{"compound": "trigonal AlGaInP3", "space_group": "P3m1, no. 156", "method": "GGA-PBEsol", "aggregate shear-wave velocity V_S [km/s]": 3.288, "Debye temperature from elastic constants [K]": 389.4}
{"compound": "fcc Co", "experiment": "Debye temperature = 410 K (cubic); Co (P63/mmc): transverse speed of sound = 3.1 km/s (293 K)", "method": "LDA", "aggregate shear-wave velocity V_S [km/s]": 3.617, "Debye temperature from elastic constants [K]": 557.0}